Simulation summary

5-layer MoS₂ with AbA CaC AcA CbC BcB stacking (sites lettered from the bottom, anions in capitals) was studied in optB86b-vdW (remark: not checked against measurements), where its change in average atomic-site electrostatic potential from layer 1 to layer 2 (numbered from the bottom up) equals 65.0 mV, its change in average atomic-site electrostatic potential from layer 2 to layer 3 (numbered from the bottom up) equals 0.1 mV, its change in average atomic-site electrostatic potential from layer 3 to layer 4 (numbered from the bottom up) equals -57.9 mV and its change in average atomic-site electrostatic potential from layer 4 to layer 5 (numbered from the bottom up) equals -9.1 mV.
a 5-layer stack of BN in Ab Ba Ac Ca Ac stacking (sites lettered from the bottom, anions in capitals) was studied in optB86b-vdW (remark: not checked against measurements), where its change in average atomic-site electrostatic potential from layer 1 to layer 2 (numbered from the bottom up) equals 25.9 mV, its change in average atomic-site electrostatic potential from layer 2 to layer 3 (numbered from the bottom up) equals 141.9 mV, its change in average atomic-site electrostatic potential from layer 3 to layer 4 (numbered from the bottom up) equals 3.6 mV and its change in average atomic-site electrostatic potential from layer 4 to layer 5 (numbered from the bottom up) equals -23.7 mV.
7L WSe₂ (AbA BcB CaC AbA BcB CaC AbA) (sites lettered from the bottom, anions in capitals) was studied in rev-vdW-DF2 with spin-orbit coupling (remark: not checked against measurements), where its change in average atomic-site electrostatic potential from layer 1 to layer 2 (numbered from the bottom up) equals -42.7 mV, its change in average atomic-site electrostatic potential from layer 2 to layer 3 (numbered from the bottom up) equals -53.4 mV, its change in average atomic-site electrostatic potential from layer 3 to layer 4 (numbered from the bottom up) equals -53.6 mV, its change in average atomic-site electrostatic potential from layer 4 to layer 5 (numbered from the bottom up) equals -53.7 mV, its change in average atomic-site electrostatic potential from layer 5 to layer 6 (numbered from the bottom up) equals -53.7 mV and its change in average atomic-site electrostatic potential from layer 6 to layer 7 (numbered from the bottom up) equals -61.9 mV.
a 6-layer stack of WS2 in AbA BcB AbA BcB AbA BcB stacking (sites lettered from the bottom, anions in capitals) was studied in rev-vdW-DF2 with spin-orbit coupling (remark: not checked against measurements), where its change in average atomic-site electrostatic potential from layer 1 to layer 2 (numbered from the bottom up) equals -50.7 mV, its change in average atomic-site electrostatic potential from layer 2 to layer 3 (numbered from the bottom up) equals 59.2 mV, its change in average atomic-site electrostatic potential from layer 3 to layer 4 (numbered from the bottom up) equals -59.2 mV, its change in average atomic-site electrostatic potential from layer 4 to layer 5 (numbered from the bottom up) equals 59.1 mV and its change in average atomic-site electrostatic potential from layer 5 to layer 6 (numbered from the bottom up) equals -67.9 mV.
Within rev-vdW-DF2 with spin-orbit coupling, a 4-layer stack of InSe in AbbA BaaB AbbA BaaB stacking (sites lettered from the bottom, anions in capitals) (remark: not checked against measurements) is found to have a change in average atomic-site electrostatic potential from layer 1 to layer 2 (numbered from the bottom up) of 19.1 mV, a change in average atomic-site electrostatic potential from layer 2 to layer 3 (numbered from the bottom up) of 0.0 mV and a change in average atomic-site electrostatic potential from layer 3 to layer 4 (numbered from the bottom up) of -19.1 mV.
few-layer MoSe₂ (N = 3) in the AbA CaC AbA configuration (sites lettered from the bottom, anions in capitals) was studied in LDA (remark: not checked against measurements), where its change in average atomic-site electrostatic potential from layer 1 to layer 2 (numbered from the bottom up) equals 78.3 mV and its change in average atomic-site electrostatic potential from layer 2 to layer 3 (numbered from the bottom up) equals -78.3 mV.
a 4-layer stack of H-MoTe2 in AbA BcB CaC AcA stacking (sites lettered from the bottom, anions in capitals) was studied in r2SCAN+rVV10 (remark: not checked against measurements), where its change in average atomic-site electrostatic potential from layer 1 to layer 2 (numbered from the bottom up) equals -44.8 mV, its transferred electron density Δn from layer 1 (lower) to layer 2 (upper) equals 1.44 ×10¹² cm⁻², its change in average atomic-site electrostatic potential from layer 2 to layer 3 (numbered from the bottom up) equals -51.2 mV, its transferred electron density Δn from layer 2 (lower) to layer 3 (upper) equals 1.55 ×10¹² cm⁻², its change in average atomic-site electrostatic potential from layer 3 to layer 4 (numbered from the bottom up) equals -7.8 mV and its transferred electron density Δn from layer 3 (lower) to layer 4 (upper) equals 0.11 ×10¹² cm⁻².